Calculated properties

According to r2SCAN+rVV10, Ba3S2 [R-3m] (remark: metallic, and in good metals electrons carry most of the heat) has a B/G of 4.58, a speed of sound (longitudinal) of 2.88 km s⁻¹, a S-wave velocity V$_{S}$ of 1.19 km s⁻¹, a mean sound speed of 1.34 km s⁻¹, a characteristic Debye temperature Θ of 117 K and a lower limit of lattice thermal conductivity of 0.25 W/m·K.
According to r2SCAN+rVV10, MnAsTe4 [P2/m] (remark: metallic, and in good metals electrons carry most of the heat) has a B/G of 2.95, a speed of sound (longitudinal) of 2.71 km s⁻¹, a S-wave velocity V$_{S}$ of 1.31 km s⁻¹, a mean sound speed of 1.47 km s⁻¹, a characteristic Debye temperature Θ of 145 K and a lower limit of lattice thermal conductivity of 0.32 W/m·K.
At the r2SCAN level, hexagonal HfRuSn [No. 189] (remark: metallic, and in good metals electrons carry most of the heat) shows a B/G of 2.76, a speed of sound (longitudinal) of 4.61 km s⁻¹, a S-wave velocity V$_{S}$ of 2.28 km s⁻¹, a mean sound speed of 2.56 km s⁻¹, a characteristic Debye temperature Θ of 288 K and a lower limit of lattice thermal conductivity of 0.73 W/m·K.
According to r2SCAN+U, monoclinic Sr$_{2}$V$_{3}$O$_{8}$(OH) [No. 11] has a B/G of 2.22, a speed of sound (longitudinal) of 5.91 km s⁻¹, a S-wave velocity V$_{S}$ of 3.14 km s⁻¹, a mean sound speed of 3.50 km s⁻¹, a characteristic Debye temperature Θ of 448 K and a lower limit of lattice thermal conductivity of 1.2 W/m·K.
According to r2SCAN, YHfAg6 [Pmm2] (remark: metallic, and in good metals electrons carry most of the heat) has a B/G of 2.96, a speed of sound (longitudinal) of 3.86 km s⁻¹, a S-wave velocity V$_{S}$ of 1.86 km s⁻¹, a mean sound speed of 2.09 km s⁻¹, a characteristic Debye temperature Θ of 234 K and a lower limit of lattice thermal conductivity of 0.59 W/m·K.
At the r2SCAN level, orthorhombic Zr$_{5}$Ti [No. 38] (remark: metallic, and in good metals electrons carry most of the heat) shows a B/G of 2.35, a speed of sound (longitudinal) of 4.95 km s⁻¹, a S-wave velocity V$_{S}$ of 2.58 km s⁻¹, a mean sound speed of 2.89 km s⁻¹, a characteristic Debye temperature Θ of 304 K and a lower limit of lattice thermal conductivity of 0.71 W/m·K.
At the r2SCAN+rVV10 level, monoclinic C$_{16}$H$_{10}$AgClN$_{2}$O$_{4}$ [No. 7] shows a B/G of 2.76, a speed of sound (longitudinal) of 3.38 km s⁻¹, a S-wave velocity V$_{S}$ of 1.67 km s⁻¹, a mean sound speed of 1.87 km s⁻¹, a characteristic Debye temperature Θ of 258 K and a lower limit of lattice thermal conductivity of 0.80 W/m·K.
According to r2SCAN, monoclinic Ca$_{2}$Mg$_{3}$Au$_{2}$ [No. 12] (remark: metallic, and in good metals electrons carry most of the heat) has a B/G of 2.03, a speed of sound (longitudinal) of 3.86 km s⁻¹, a S-wave velocity V$_{S}$ of 2.11 km s⁻¹, a mean sound speed of 2.35 km s⁻¹, a characteristic Debye temperature Θ of 243 K and a lower limit of lattice thermal conductivity of 0.54 W/m·K.
According to r2SCAN, rhombohedral Sc$_{4}$Mg$_{3}$Sn [No. 166] (remark: metallic, and in good metals electrons carry most of the heat) has a B/G of 1.93, a speed of sound (longitudinal) of 5.40 km s⁻¹, a S-wave velocity V$_{S}$ of 2.99 km s⁻¹, a mean sound speed of 3.33 km s⁻¹, a characteristic Debye temperature Θ of 351 K and a lower limit of lattice thermal conductivity of 0.79 W/m·K.
At the r2SCAN level, trigonal LaYCu$_{2}$GeSi [No. 156] (remark: metallic, and in good metals electrons carry most of the heat) shows a B/G of 1.60, a speed of sound (longitudinal) of 5.20 km s⁻¹, a S-wave velocity V$_{S}$ of 3.03 km s⁻¹, a mean sound speed of 3.36 km s⁻¹, a characteristic Debye temperature Θ of 367 K and a lower limit of lattice thermal conductivity of 0.84 W/m·K.
According to r2SCAN, rhombohedral Yb$_{2}$Zn$_{17}$ [No. 166] (remark: metallic, and in good metals electrons carry most of the heat) has a B/G of 1.76, a speed of sound (longitudinal) of 4.30 km s⁻¹, a S-wave velocity V$_{S}$ of 2.44 km s⁻¹, a mean sound speed of 2.71 km s⁻¹, a characteristic Debye temperature Θ of 324 K and a lower limit of lattice thermal conductivity of 0.82 W/m·K.
At the r2SCAN level, tetragonal Sc$_{4}$NiRh$_{3}$ [No. 123] (remark: metallic, and in good metals electrons carry most of the heat) shows a B/G of 2.64, a speed of sound (longitudinal) of 5.51 km s⁻¹, a S-wave velocity V$_{S}$ of 2.77 km s⁻¹, a mean sound speed of 3.10 km s⁻¹, a characteristic Debye temperature Θ of 364 K and a lower limit of lattice thermal conductivity of 0.96 W/m·K.